* tetragonal Ba2CuAuO4 [No. 123]: DFT-HSE06 (remark: without LO-TO splitting) highest Γ-point phonon frequency 614 cm-1
* orthorhombic SeO2 [No. 26], +3% uniaxial strain along [010]: HSE06+D3 (remark: without LO-TO splitting) highest Γ-point phonon frequency 960 cm-1
* Ag2ZnGeSeTe3 [Cm], on the lattice of Ag2CdGeSeTe3: DFT-r2SCAN (remark: without LO-TO splitting) highest Γ-point phonon frequency 220 cm-1
* trigonal MgLu2C2 [No. 164]: DFT-PBEsol (remark: without LO-TO splitting) highest Γ-point phonon frequency 468 cm-1
* orthorhombic Ga3NP2 [No. 21]: DFT-r2SCAN (remark: without LO-TO splitting) highest Γ-point phonon frequency 522 cm-1
* Al3BN2P2 [P3m1]: DFT-PBEsol (remark: without LO-TO splitting) highest Γ-point phonon frequency 865 cm-1
* trigonal RbSrSbCl6 [No. 149], on the lattice of RbCaSbCl6: DFT-PBEsol (remark: without LO-TO splitting) highest Γ-point phonon frequency 247 cm-1
* cubic CrMn2Ni [No. 225], +3.6% biaxial strain in the (001) plane: MEAM (force field) (remark: without LO-TO splitting) highest Γ-point phonon frequency 252 cm-1
* NbSi2 [Cmcm]: DFT-r2SCAN (remark: without LO-TO splitting) highest Γ-point phonon frequency 449 cm-1
* tetragonal TaRhPt2 [No. 123]: DFT-PBEsol (remark: without LO-TO splitting) highest Γ-point phonon frequency 201 cm-1
* orthorhombic CaAg2GeS4 [No. 23], -0.75% uniaxial strain along [100]: DFT-r2SCAN (remark: without LO-TO splitting) highest Γ-point phonon frequency 387 cm-1
* C49 TiSi2: HSEsol (remark: without LO-TO splitting) highest Γ-point phonon frequency 485 cm-1